We ran HSE on rocksalt calcium sulphide [Fm-3m] and found that its calculated E_g is 3.43 eV. Experiment gives it a band gap of 4.4 eV. We ran HSE on KVN2 [Fd-3m] (in the RbVN2 lattice) and found that its calculated E_g is 1.29 eV. We ran r2SCAN+SOC on NbMoInC [P-3m1] and found that its calculated E_g is 0.00 eV. When K2HfBr5I [I4mm] (in the Tl2HfBr5I lattice) is calculated with M11, the calculated E_g is 8.72 eV. When wolframite-type InVO4 [P2/c] (-1% biaxial strain in the (100) plane) is calculated with PBE0, the calculated E_g is 3.84 eV. We ran AK13 on CsAuSe2 [P4/mbm] and found that its calculated E_g is 1.57 eV. When IrCoCu2Al6 [P3m1] (shear strain of +6.75% between the [0001] and [1-100] directions) is calculated with HSE, the calculated E_g is 0.00 eV. We ran GGA-PBEsol on Pt5Cu7 [Cmmm] and found that its calculated E_g is 0.00 eV. We ran r²SCAN on SnZrSSe3 [P21/m] and found that its calculated E_g is 0.85 eV. When ZrB12 [Fm-3m] is calculated with PBEsol+D3(BJ)-ATM, the calculated E_g is 0.00 eV. In experiments on it, the band gap is 0 eV (a metal, no gap). When AlInB8P6Sb4 [Pm] (+1% [010] uniaxial strain) is calculated with GGA-PBEsol (remark: doubtful: the gap is so narrow that the bands may be crossed or inverted), the calculated E_g is 0.04 eV. When MgMnTeO6 [P312] is calculated with HSE (remark: not the ground state), the calculated E_g is 3.75 eV. We ran HSE on PtMnPb2O6 [R-3] and found that its calculated E_g is 0.00 eV. When C6H6N2O2Te [P-1] (under an applied pressure of 0.5 GPa) is calculated with HSE06+D3(BJ), the calculated E_g is 2.97 eV. When NbV8Mo [C2/m] is calculated with HSE, the calculated E_g is 0.00 eV. We ran SG4 on Pb4Sb6S13 [P1] and found that its calculated E_g is 0.94 eV. We ran HSE on Mg4NiO5 [C2/m] (spins 120° spiral) and found that its calculated E_g is 5.35 eV. When Hf2Ti2SnS10 [C2/m] (at 4 GPa) is calculated with HSE06+D3(BJ), the calculated E_g is 0.78 eV. When AlB2-type zirconium boride [P6/mmm] (ε = -3% along [1-100], all other strain components zero) is calculated with HSEsol, the calculated E_g is 0.00 eV. When YNi2Ga [P63/mmc] ((0001) in-plane biaxial strain of -4.5%) is calculated with WC, the calculated E_g is 0.00 eV. We ran PBEsol+SOC on MoRu5Si4 [P4/mmm] and found that its calculated E_g is 0.00 eV. We ran N12 on IrNi3Ag4 [R3m] and found that its calculated E_g is 0.00 eV. We ran vdW-DF-cx on iron monoboride (FeB) [Pnma] and found that its calculated E_g is 0.00 eV. In experiments on it, the band gap is 0 eV (a metal, no gap). We ran PBEsol+DMFT on CrTa4NbGe6 [P2/m] and found that its calculated E_g is 0.00 eV.